Simulation summary

The (001) surface of TaRh2 (Cmcm) (9.7 Å film) was studied in HSE06, where its work function equals 4.62 eV.
The (010) face of Lu2Pt intermetallic (Pnma, no. 62) (d_slab = 9.2 Å) was studied in HSEsol, where its work function equals 3.22 eV.
Within r²SCAN, the (010) face of ruthenium bismuth arsenide RuBiAs (P21/c, no. 14) (d_slab = 9.7 Å) is found to have a work function of 4.46 eV.
Within GGA-PBEsol, the (11-20) face of Nb2W3Mo4 intermetallic (P-3m1, no. 164) (d_slab = 6.7 Å) is found to have a work function of 4.77 eV.